First-principles data

formula & system & functional & remark & result \\
\hline
α-cristobalite SiO2(101) surface with 4.9 single silanol groups/nm² & reaction O-SiH2(NEt2)* + NH3 → O-SiH(NH2)(NEt2)* + H2 (co-reactant's ligand exchange; following O-H* + SiH2(NEt2)2 → O-SiH2(NEt2)* + HNEt2; the grafted Si is bonded to one O of the surface), 1.63 nm² cell & transition-state theory on rev-vdW-DF2//r²SCAN+rVV10 & r2SCAN+rVV10 missed its lab check on barriers; a higher saddle may lie on the way & log10(k/s⁻¹) from the adsorbed state at 300 °C 0.6; log10(k/s⁻¹) from the adsorbed state at 400 °C 2.2 \\
β-Si3N4(0001) with 6.0 NH2 and 6.0 NH per nm² & etch step (*N)2(*NH)Si(NH2) + HI(g) → (*N)2(*NH)SiI + NH3(g) (HI replacing NH2), 1.50 nm² cell & transition-state theory on ωB97M-V//r²SCAN+rVV10 & r2SCAN+rVV10 missed its lab check on barriers; a higher saddle may lie on the way; the saddle covers only a later part of the step; the saddle may be that of another motion & log10(k/s⁻¹) from the adsorbed state at 25 °C -18.5; log10(k/s⁻¹) from the adsorbed state at 250 °C -4.6; log10(k/s⁻¹) from the adsorbed state at 600 °C 2.9 \\